Ba$_4$SrTe$_5$ (No. 166), uniaxial [0001] strain of +2.4% / rev-vdW-DF2 / energy difference ΔE with respect to the unstrained lattice 2.719 meV atom⁻¹ / uniaxial tensile stress (negative in compression) 0.882 GPa
AgF₆Fr₂Ga (Fm3̄m), (111) plane strained biaxially by -0.75% / PET-MAD-S 1.6 (machine-learned potential) / energy difference ΔE with respect to the unstrained lattice 0.188 meV atom⁻¹ / mean in-plane stress (negative in compression) -0.410 GPa
MgZn$_3$O$_4$ (No. 121), uniaxial [100] strain of +0.5% / DFT (PBEsol) / energy difference ΔE with respect to the unstrained lattice 0.031 meV atom⁻¹ / uniaxial tensile stress (negative in compression) 0.278 GPa
bismuth oxysulfide (Bi$_2$O$_2$S) (No. 164), +2% isotropic strain within the (0001) plane / DFT (PBEsol) / energy difference ΔE with respect to the unstrained lattice 6.252 meV atom⁻¹ / mean in-plane stress (negative in compression) 2.727 GPa
CuAlGaS$_3$Br (No. 8), sheared by +3% between the [001] and [010] axes / r2SCAN meta-GGA / energy difference ΔE with respect to the unstrained lattice 1.696 meV atom⁻¹ / shear stress component 0.839 GPa
InAlO$_3$ (No. 160), -2.4% isotropic strain within the (11$\bar{2}$0) plane / LAK / energy difference ΔE with respect to the unstrained lattice 13.85 meV atom⁻¹ / mean in-plane stress (negative in compression) -7.923 GPa
Hf$_2$PtS$_6$ (No. 164), uniaxial [11$\bar{2}$0] strain of +2% / MACE-MPA-0+D3(BJ) (machine-learned potential) / energy difference ΔE with respect to the unstrained lattice 3.412 meV atom⁻¹ / uniaxial tensile stress (negative in compression) 2.658 GPa
Fr$_5$CuO$_2$Te (No. 123), -3% isotropic strain within the (110) plane / r2SCAN meta-GGA / energy difference ΔE with respect to the unstrained lattice 7.477 meV atom⁻¹ / mean in-plane stress (negative in compression) -1.049 GPa
Mg$_2$Hg$_2$ZnS$_5$ (No. 160), -1.5% isotropic strain within the (11$\bar{2}$0) plane / r2SCAN+rVV10 / energy difference ΔE with respect to the unstrained lattice 2.996 meV atom⁻¹ / mean in-plane stress (negative in compression) -1.369 GPa
GeSi3 (P2/m), -1% biaxial strain in the (010) plane / Tersoff (force field) / energy difference ΔE with respect to the unstrained lattice 2.479 meV atom⁻¹ / mean in-plane stress (negative in compression) -1.948 GPa
zinc aluminum selenide (ZnAl$_2$Se$_4$) (No. 111), uniaxial [110] strain of +1.5%, laterally clamped / PBEsol+U / energy difference ΔE with respect to the unstrained lattice 1.634 meV atom⁻¹ / uniaxial tensile stress (negative in compression) 1.469 GPa
BaAg2TiF8 (P2/m), -1.5% biaxial strain in the (100) plane / r2SCAN meta-GGA / energy difference ΔE with respect to the unstrained lattice 2.050 meV atom⁻¹ / mean in-plane stress (negative in compression) -1.418 GPa
Ge2Sn4Se5Te (P3m1), -1.5% biaxial strain in the (11-20) plane / SevenNet-l3i5 (machine-learned potential) / energy difference ΔE with respect to the unstrained lattice 2.448 meV atom⁻¹ / mean in-plane stress (negative in compression) -0.973 GPa
CsRbLi$_2$I$_4$ (No. 44), -2% isotropic strain within the (100) plane / r2SCAN meta-GGA / energy difference ΔE with respect to the unstrained lattice 2.475 meV atom⁻¹ / mean in-plane stress (negative in compression) -0.483 GPa
TiPt$_2$S$_3$Se$_3$ (No. 8), -2.25% isotropic strain within the (001) plane / r2SCAN+D3(BJ)-ATM / energy difference ΔE with respect to the unstrained lattice 11.46 meV atom⁻¹ / mean in-plane stress (negative in compression) -3.999 GPa
Ti$_3$Ag (No. 223), -2% isotropic strain within the (001) plane / PET-OMat-S (machine-learned potential) / energy difference ΔE with respect to the unstrained lattice 10.69 meV atom⁻¹ / mean in-plane stress (negative in compression) -5.133 GPa
MgBiO$_3$ (No. 148), -1% isotropic strain within the (10$\bar{1}$0) plane / DFT-LDA / energy difference ΔE with respect to the unstrained lattice 2.087 meV atom⁻¹ / mean in-plane stress (negative in compression) -2.431 GPa
zincblende beryllium sulfide (No. 216), -1.5% isotropic strain within the (001) plane / MS-PBEl / energy difference ΔE with respect to the unstrained lattice 3.878 meV atom⁻¹ / mean in-plane stress (negative in compression) -2.819 GPa
MgZnSe$_2$ (No. 166), -1.2% isotropic strain within the (10$\bar{1}$0) plane / SCAN+rVV10 / energy difference ΔE with respect to the unstrained lattice 2.834 meV atom⁻¹ / mean in-plane stress (negative in compression) -1.833 GPa
Sr2CuZnO4 (P4/mmm), +1% biaxial strain in the (001) plane / CHGNet 0.3.0 (machine-learned potential) / energy difference ΔE with respect to the unstrained lattice 1.582 meV atom⁻¹ / mean in-plane stress (negative in compression) 1.591 GPa
KLiPdCl$_6$ (No. 149), -2.4% isotropic strain within the (11$\bar{2}$0) plane / r2SCAN meta-GGA / energy difference ΔE with respect to the unstrained lattice 2.378 meV atom⁻¹ / mean in-plane stress (negative in compression) -0.591 GPa
alpha-TiCr$_2$, sheared by +2.25% between the [001] and [110] axes / PET-OMat-S (machine-learned potential) / energy difference ΔE with respect to the unstrained lattice 1.419 meV atom⁻¹ / shear stress component 1.552 GPa
NiAs-type magnesium telluride, +1.5% isotropic strain within the (0001) plane / r2SCAN meta-GGA / energy difference ΔE with respect to the unstrained lattice 3.928 meV atom⁻¹ / mean in-plane stress (negative in compression) 1.557 GPa
Cu$_2$CdSiSTe$_2$Se (No. 8), sheared by +2.4% between the [100] and [010] axes / r2SCAN+SOC / energy difference ΔE with respect to the unstrained lattice 0.691 meV atom⁻¹ / shear stress component 0.380 GPa